Simulation summary

cubic BAs, fluorine dopant on an arsenic site ($\mathrm{F_{As}}$) / HSE / emission width at 300 K (electron capture at charge +1): 0.22 eV
wurtzite GaN in P63mc, interstitial Cr / DD-RSH-CAM (remark: a lower state may be missing; this method missed its lab check on levels) / emission width at 300 K (electron capture at charge +3): 0.62 eV
diamond cubic Si in Fd$\bar{3}$m, No. 227, substitutional manganese atom ($\mathrm{Mn_{Si}}$) / HSE (remark: this method missed its lab check on levels) / emission width at 300 K (hole capture at charge -1): 0.21 eV
ZnInGaO$_4$ (zinc indium gallium oxide) in R3m, No. 160, bismuth dopant on a gallium site ($\mathrm{Bi_{Ga}}$) / HSE / emission width at 300 K (hole capture at charge 0): 0.58 eV
Al$_7$BN$_8$ in Cm, No. 8, antimony dopant on an aluminum site ($\mathrm{Sb_{Al}}$), an ordered alloy, on the 4b site with 4 N neighbours at a mean 1.90 Å / HSE (remark: a charge may not be stable) / emission width at 300 K (hole capture at charge +1): 0.77 eV
HfO2 in Pca21, Nb on Hf's site / HSE (remark: this method missed its lab check on levels) / emission width at 300 K (hole capture at charge 0): 0.67 eV
rhombohedral BaTiO$_3$, fluorine dopant on an oxygen site ($\mathrm{F_{O}}$) / DD-RSH-CAM (remark: this method missed its lab check on levels) / emission width at 300 K (hole capture at charge 0): 0.83 eV
cubic ZnSe, tin dopant on a zinc site ($\mathrm{Sn_{Zn}}$) / HSE / emission width at 300 K (hole capture at charge +1): 0.39 eV